First-principles data

YScO3 (100) covered by CuCl (110)
functional: r2SCAN+rVV10 with HSE06 band edges
valence offset (film less substrate): 2.42 eV
conduction offset (film less substrate): -1.52 eV

P42/mnm TiO2(100) on P42/mnm ZnF2(101)
functional: r2SCAN+rVV10 with HSE06 band edges
valence offset (film less substrate): 1.67 eV
conduction offset (film less substrate): -1.11 eV

BaO2 (001) covered by NaCl (100)
functional: r2SCAN+rVV10 with HSE06 band edges
valence offset (film less substrate): -1.72 eV
conduction offset (film less substrate): 1.10 eV

BeTe (110) covered by RuSi (110)
functional: r2SCAN+rVV10 with HSE06 band edges
valence offset (film less substrate): 0.547 eV
conduction offset (film less substrate): -1.14 eV

CaMg2N2 (0001) covered by MgO2H2 (0001)
functional: r2SCAN+rVV10 with HSE06 band edges
valence offset (film less substrate): -2.76 eV
conduction offset (film less substrate): 0.482 eV

trigonal La2O3 (0001) covered by AlInP2 (100) [zincblende (110)]
functional: r2SCAN+rVV10 with HSE06 band edges
valence offset (film less substrate): 2.26 eV
conduction offset (film less substrate): -0.824 eV

Sb2Se3 (100) covered by AgI (110)
functional: r2SCAN+rVV10 with HSE06 band edges
valence offset (film less substrate): -0.0830 eV
conduction offset (film less substrate): 0.852 eV

rhombohedral MoS2 (0001) covered by hexagonal GaN (0001)B, fit 2
functional: r2SCAN+rVV10 with HSE06 band edges
valence offset (film less substrate): 0.312 eV
conduction offset (film less substrate): 2.10 eV